{"formula": "oxygen vacancy (V_O) in amorphous aluminum tin zinc oxide with Al:Sn:Zn = 1:2:4", "case": "averaged over 3 sites whose O site has 2 Sn and 1 Zn neighbours, Fermi energy at the CBM, μ taken from ½O2", "xc": "DFT-HSE06", "remark": "a learned potential made the glass; not checked against measurements", "energy required to form the defect in charge state 0 [eV]": 3.13}
{"formula": "InGaZnO4 (IGZO)", "sg": "P2/m", "case": "Mg-on-Zn substitution adjacent to a W-on-In substitution, Ga and Zn ordered in rows, charge +1, spin 1, on the In site with 6 O at a mean 2.19 Å, about C1 symmetry, nucleus: O with 1 W at 2.02 Å, 1 Mg at 2.05 Å and 2 In at 2.20 to 2.26 Å, 2.02 Å from the atom with the most spin", "xc": "DFT-HSE06", "remark": "sensitive to the k-mesh", "a_iso(¹⁷O) [MHz]": -1.36, "anisotropic part b of the ¹⁷O hyperfine interaction (A∥ = a_iso + 2b) [MHz]": -2.93, "C_Q(¹⁷O) [MHz]": 1.77, "asymmetry parameter of the electric-field-gradient (EFG) tensor": 0.32, "atomic spin population (Voronoi partitioning) [electrons]": 0.050, "atomic p spin population ρ_p (PAW sphere) [electrons]": 0.005}